DFT results

[PBEsol on HSE06 geometries] rutile TiO2 (P42/mnm), Cu on Ti's site, charge +2, spin 5/2, about C1 symmetry, nucleus: O with 1 Cu at 1.97 Å and 2 Ti at 2.13 to 2.16 Å, 1.97 Å from the atom with the most spin, mean of 3 alike (remark: a lower, rearranged state exists; not a gapped ground state in this method): ¹⁷O isotropic hyperfine coupling constant = -11.9 MHz, anisotropic part b of the ¹⁷O hyperfine interaction (A∥ = a_iso + 2b) = -15.5 MHz, e²qQ/h for ¹⁷O = -7.30 MHz, N↑ − N↓ in the atom's Voronoi cell = 0.812 electrons
[r²SCAN+rVV10] nonstoichiometric wurtzite-type Zn0.67Mg0.33O in which 2.08% of the oxygen positions are left empty and uncompensated, stress-free, one quasi-random Zn32Mg16O47 cell: volumetric mass density = 4.819 g/cm³, effective polar optical phonon frequency in the plane normal to c = 432 cm^-1, effective frequency of polar phonons polarized along c = 403 cm^-1
[ωB97M-V without VV10//ωB97X-D3(BJ)] gaseous RhOCl, name: chlorooxorhodium: molecular dipole moment = 2.52 D
[PBEsol (partly with r²SCAN force constants) + T-matrix and Boltzmann transport] zinc blende GeSi, Bi replacing Ge (BiGe), ordered model, charge +1, no free-carrier scattering, 1e20 defects/cm³ (remark: the same calculation in r2SCAN missed its lab check on dopants that give free carriers; the real, disordered material conducts heat much less well): phonon thermal conductivity at 300 K with mean free paths limited to 20 nm by boundary scattering = 7.56 W/mK, phonon thermal conductivity at 300 K with mean free paths limited to 100 nm by boundary scattering = 15.1 W/mK, phonon thermal conductivity at 300 K with mean free paths limited to 1000 nm by boundary scattering = 24.3 W/mK
[scalar-relativistic r²SCAN] single gas-phase pair of neutral H and Bi atoms, lowest electronic state found, classical scattering by the repulsive part of the potential, Bi striking H at rest, by laboratory energy (remark: not checked against measurements): cross-section for nuclear stopping at an energy of 20832 eV = 266 eV Å², cross-section for nuclear stopping at an energy of 62497 eV = 387 eV Å², cross-section for nuclear stopping at an energy of 208322 eV = 498 eV Å², cross-section for nuclear stopping at an energy of 624965 eV = 542 eV Å²
[r²SCAN] calcium and hafnium co-doped zinc blende Al0.75Sc0.25N, 2.08 at.% Ca and 2.08 at.% Hf on the cation sublattice, stress-free, one quasi-random Al34Sc12HfCaN48 cell (remark: not checked against measurements): a-axis lattice constant = 4.526 angstrom
[rev-vdW-DF2] 6-atom ruthenium cluster supported on β-Si3N4(10-10) bearing 4.5 NH2 and 4.5 NH per square nanometre, lowest form found, unreacted with the surface (remark: the same calculation in r2SCAN+rVV10 missed its lab check): formation energy per metal atom (reference: bulk metal) = 2.60 eV, E_bind per atom, free-atom reference (positive = stable) = 4.56 eV, fragmentation energy, N → 4 + 2 atoms, both fragments adsorbed = 4.79 eV
[ωB97M-V//ωB97X-D3(BJ)] gas-phase reaction e + ReO2(OH) → OH⁺ + ReO2 + 2e (remark: not checked against measurements): thermodynamic threshold energy at 0 K = 18.22 eV
[r²SCAN-D4//rev-vdW-DF2] solid Ga2(C2H6NO)2(Me)4 (C2H6NO has SMILES CN(C)[O-]), molecular crystal, space group P21/c, 2 formula units per primitive cell (remark: the same calculation in rev-vdW-DF2 missed its lab check on differences between like compounds; melting and decomposition are ignored; this method overstates metal-organics' vapor pressures, on average over tenfold): log10(p_vap/Pa) at 25 °C = 0.1, log10(p_vap/Pa) at 75 °C = 2.5, log10(p_vap/Pa) at 125 °C = 4.3, subl. temp. (VP = 1 mmHg) = 339 K
[r²SCAN+rVV10] polar o-HfO2 with 6.25% of the cations replaced by Ca and 3.12% of the O sites left vacant as compensation, (001) film at +2% biaxial strain, one quasi-random Hf30Ca2O62 cell: ECN of Ca = 5.9, average bond length of Ca = 2.324 angstrom, ECN of Hf = 6.4, average bond length of Hf = 2.135 angstrom, ECN of O = 3.3, average bond length of O = 2.140 angstrom
[RPBE] AlN (aluminum nitride) (#186), ordered Sn-for-Al substitution (1 per 8 Al sites), wurtzite structure, neutral Al7SnN8 cell of symmetry P3m1, in tension along [0001], other stresses relaxed: Cauchy stress at 1% tensile strain = 2.67 GPa, Cauchy stress at 2.5% tensile strain = 6.76 GPa, Cauchy stress at 5% tensile strain = 13.4 GPa, Cauchy stress at 7.5% tensile strain = 19.3 GPa, Cauchy stress at 8.8% tensile strain = 21.7 GPa, Cauchy stress at 10% tensile strain = 23.7 GPa
[LAK ΔSCF on r²SCAN geometries] glassy In2O3, O atom (of those within 4 Å) whose 1s level changes most at interstitial H (charge -1) (remark: not checked against measurements; a learned potential made the glass; without the cell's charged background, about 0.2 eV higher per unit of positive charge; some sites include a lasting rearrangement of the glass; most sites probably have a lower form): O 1s BE shift vs. the defect-free film's O mean (average of 16 sites) = -0.33 eV, O 1s core-level binding energy shift relative to the O average in the defect-free film (minimum over 16 sites) = -0.88 eV, XPS binding-energy shift of O 1s from the oxygen average in the defect-free film (highest value among 16 sites) = 0.08 eV, avg. ΔBE(O 1s) (6 sites bonded to 3 In, vs. mean O BE of the defect-free film) = -0.52 eV, avg. ΔBE(O 1s) (10 sites bonded to 4 In, vs. mean O BE of the defect-free film) = -0.22 eV